* HfOsP in P31m, no. 157, neutral Os monovacancy, vs. pure elements, 27 atoms/cell: HSE (remark: doubtful: it includes the strain energy of another functional's geometry) ΔEf 1.12 eV
* AgCl6CoRb2 in Fm-3m, no. 225: GGA-PBEsol theoretical maximum bandgap in the neighbourhood of the Fermi energy 0.236 eV, theoretical energy gap between occupied and unoccupied states 0.236 eV
* BaCu2Si(10-10) slab in P6_3/mmc, no. 194, 10.7 Å thick layer: MGGAC DOS within ~0.2 eV of EF 0.335 states/eV per atom
* tetragonal diplatinum silicide, Ag on the Pt site, 1/16 substitution: AM05 DOS within ~0.4 eV of EF 0.282 states/eV per atom
* FeIr3 in P4/mmm, no. 123, Pd on the Fe site, 1/8 substitution: GGA-PBEsol unit-cell edge length a 3.773 Å, unit-cell edge length c 3.776 Å, doped-site bond distance d_avg, averaged over the 12 nearest neighbours 2.710 Å, relative change in mean atomic volume 0.560 %
* In3P2As in C2, (100) surface, 12.6 Å film: r2SCAN+D3(BJ) EA 3.98 eV
* Zr3RuFe2 in P4/mmm, neutral Zr vacancy (14-fold site), 24-atom cell, from the pure elements: PET-OMat-S (machine-learned potential) ΔEf 3.92 eV
* TiMoCN in P63mc, neutral Mo-on-Ti antisite, 32-atom cell: HSE DOS within ~0.4 eV of EF 0.299 states/eV per atom, spin polarization near the Fermi level -10.70 %, total magnetization of the cell 6.765 Bohr magnetons, maximum spin magnetic moment on a single atom 0.545 Bohr magnetons